{"formula": "InAu2Sb", "sg": "P-6m2, hexagonal", "xc": "DFT (PBEsol)", "density [g/cm³]": 11.69, "mean distance to the nearest neighbour [Å]": 2.802, "lattice constant a [Å]": 4.323, "lattice constant c [Å]": 5.535, "mean distance from the Au site to its 8 nearest neighbours [Å]": 2.832}
{"formula": "γ''-iron mononitride", "xc": "DFT (PBEsol)", "density [g/cm³]": 6.320, "mean distance to the nearest neighbour [Å]": 1.813, "lattice constant a [Å]": 4.187, "mean distance from the Fe site to its 4 nearest neighbours [Å]": 1.813, "measured": "a = 4.33 Å (γ″, zincblende)"}